First-principles data

## MgO, phosphorus substituting for magnesium, q = +3, n_def = 1 × 10²⁰ cm⁻³, no scattering by free carriers
r2SCAN + T-matrix and Boltzmann transport results
remark: this method missed its lab check on dopants that give free carriers
κ_lat at 300 K with the defects modeled as pure mass disorder: 52.9 W m-1 K-1

## α-Ga₂O₃, hydrogen in an interstitial position, q = +1, n_def = 1 × 10²⁰ cm⁻³, no scattering by free carriers
r2SCAN + T-matrix and Boltzmann transport results
remark: this method missed its lab check on dopants that give free carriers; the defect's scattering is probably a little low
κ_lat perpendicular to c at 300 K: 15.1 W m-1 K-1
phonon thermal conductivity parallel to the c-axis at T = 300 K: 15.8 W m-1 K-1

## GaAs, magnesium substituting for gallium, q = -1, n_def = 1 × 10²⁰ cm⁻³, no scattering by free carriers
HSE06 (partly with r2SCAN force constants) + T-matrix and Boltzmann transport results
remark: the same calculation in r2SCAN missed its lab check on dopants that give free carriers; the defect's scattering is probably a little low
lattice thermal conductivity at 300 K with defect scattering from force-constant changes only: 32.7 W m-1 K-1

## bixbyite In₂O₃, titanium substituting for indium, In(C2) site, q = +1, without phonon-carrier scattering, n_def = 1e20 cm⁻³
HSE06 (partly with r2SCAN force constants) + T-matrix and Boltzmann transport results
remark: the same calculation in r2SCAN missed its lab check on dopants that give free carriers
κ_lat at 300 K with the defects modeled as pure mass disorder: 12.4 W m-1 K-1

## 3C-SiC [F-43m], germanium substituting for carbon, charge q = 0, n_def = 1×10²⁰ cm⁻³
PBEsol (partly with r2SCAN force constants) + T-matrix and Boltzmann transport results
remark: the same calculation in r2SCAN missed its lab check; may not be converged in the phonon mesh
κ_lat at 300 K with the defects modeled as pure mass disorder: 221 W m-1 K-1
lattice thermal conductivity at 300 K with defect scattering from force-constant changes only: 308 W m-1 K-1

## tetragonal rutile SnO₂, hydrogen in an interstitial position, q = +1, n_def = 1 × 10²⁰ cm⁻³, no scattering by free carriers
r2SCAN + T-matrix and Boltzmann transport results
remark: this method missed its lab check on dopants that give free carriers; the defect's scattering is probably a little low
κ_lat perpendicular to c at 300 K: 36.3 W m-1 K-1
phonon thermal conductivity parallel to the c-axis at T = 300 K: 52.9 W m-1 K-1

## beta-Si₃N₄, gold substituting for silicon, orientationally averaged, 1×10²⁰ cm⁻³ defects in the -3 charge state, Au displaced from the lattice site on relaxation, without phonon–carrier scattering
PBEsol (partly with r2SCAN force constants) + T-matrix and Boltzmann transport results
remark: the same calculation in r2SCAN missed its lab check on dopants that give free carriers; the defect's scattering is probably a little low; this method makes the pure crystal's conductivity far too high
κ_ph at 300 K for a 20 nm phonon-boundary scattering length: 13.0 W m-1 K-1
κ_ph at 300 K for a 100 nm phonon-boundary scattering length: 19.5 W m-1 K-1
κ_ph at 300 K for a 1000 nm phonon-boundary scattering length: 24.7 W m-1 K-1

## ZnInGaO₄ [R3m], erbium substituting for zinc, ordered host, defect charge +1, defect density 1E20/cm³, carrier scattering of phonons omitted, direction-averaged
PBEsol (partly with r2SCAN force constants) + T-matrix and Boltzmann transport results
remark: the same calculation in r2SCAN missed its lab check on dopants that give free carriers; the defect's scattering is probably a little low; the real, disordered material conducts heat much less well
lattice thermal conductivity at 300 K with defect scattering from force-constant changes only: 20.8 W m-1 K-1

## corundum (Al₂O₃), phosphorus substituting for oxygen, charge state -1, free-carrier scattering neglected, defect concentration 1 × 10²⁰ cm⁻³, directionally averaged
r2SCAN + T-matrix and Boltzmann transport results
remark: this method missed its lab check on dopants that give free carriers; the defect's scattering is probably a little low
lattice thermal conductivity at 300 K with defect scattering from force-constant changes only: 29.6 W m-1 K-1

## AlN, cadmium substituting for aluminum, direction-averaged, defect charge -1, carrier-phonon scattering not included
r2SCAN + T-matrix and Boltzmann transport results
remark: this method missed its lab check on dopants that give free carriers; the defect's scattering is probably a little low
k_L (300 K, defect conc. 1e17 cm⁻³): 342 W m-1 K-1
phononic thermal conductivity at 300 K with 1 × 10¹⁸ defects per cubic centimeter: 325 W m-1 K-1
lattice thermal conductivity at 300 K for a defect concentration of 1 × 10¹⁹ cm⁻³: 262 W m-1 K-1
phonon thermal conductivity at 300 K and a defect density of 1 × 10²⁰ cm⁻³: 132 W m-1 K-1
lattice thermal conductivity at 300 K for a defect concentration of 1 × 10²¹ cm⁻³: 38.6 W m-1 K-1

## InP, scandium substituting for indium, charge q = 0, n_def = 1×10²⁰ cm⁻³
PBEsol (partly with r2SCAN force constants) + T-matrix and Boltzmann transport results
remark: the same calculation in r2SCAN missed its lab check
κ_ph at 300 K for a 20 nm phonon-boundary scattering length: 3.54 W m-1 K-1
κ_ph at 300 K for a 100 nm phonon-boundary scattering length: 7.29 W m-1 K-1
κ_ph at 300 K for a 1000 nm phonon-boundary scattering length: 13.4 W m-1 K-1

## zinc-blende AlP, fluorine substituting for phosphorus, 1×10²⁰ cm⁻³ neutral defects, fluorine relaxed off-site into a vacancy–interstitial-like configuration
r2SCAN + T-matrix and Boltzmann transport results
remark: this method missed its lab check
κ_ph at 300 K for a 20 nm phonon-boundary scattering length: 9.88 W m-1 K-1
κ_ph at 300 K for a 100 nm phonon-boundary scattering length: 17.7 W m-1 K-1
κ_ph at 300 K for a 1000 nm phonon-boundary scattering length: 28.2 W m-1 K-1

## zinc-blende InAs [F-43m], Be on In's site, charge -1, no free-carrier scattering
HSE06 (partly with r2SCAN force constants) + T-matrix and Boltzmann transport results
remark: the same calculation in r2SCAN missed its lab check on dopants that give free carriers; the defect's scattering is probably a little low
k_L (300 K, defect conc. 1e17 cm⁻³): 27.2 W m-1 K-1
phononic thermal conductivity at 300 K with 1 × 10¹⁸ defects per cubic centimeter: 27.1 W m-1 K-1
lattice thermal conductivity at 300 K for a defect concentration of 1 × 10¹⁹ cm⁻³: 25.8 W m-1 K-1
phonon thermal conductivity at 300 K and a defect density of 1 × 10²⁰ cm⁻³: 18.9 W m-1 K-1
lattice thermal conductivity at 300 K for a defect concentration of 1 × 10²¹ cm⁻³: 8.44 W m-1 K-1

## wurtzite BeO, magnesium substituting for beryllium, charge state -2, free-carrier scattering neglected, defect concentration 1 × 10²⁰ cm⁻³, directionally averaged
r2SCAN + T-matrix and Boltzmann transport results
remark: this method missed its lab check on dopants that give free carriers
κ_lat at 300 K with the defects modeled as pure mass disorder: 242 W m-1 K-1

## monoclinic ZrO₂ [P2₁/c], gallium substituting for zirconium, charge state -1, free-carrier scattering neglected, defect concentration 1 × 10²⁰ cm⁻³, directionally averaged
r2SCAN + T-matrix and Boltzmann transport results
remark: this method missed its lab check on dopants that give free carriers; the defect's scattering is probably a little low; the host's anharmonic force constants fit less well than usual
lattice thermal conductivity at 300 K with defect scattering from force-constant changes only: 9.13 W m-1 K-1

## C [Fd-3m], nickel at a substitutional site, q = -1, 2S = 3, no scattering by free electrons or holes
r2SCAN + T-matrix and Boltzmann transport results
remark: this method missed its lab check on dopants that give free carriers; leaves out scattering by the defect's spin or reorientation; rough, as it's largely extrapolated to long waves
lattice thermal conductivity at 300 K for a defect concentration of 1 × 10²¹ cm⁻³: 186 W m-1 K-1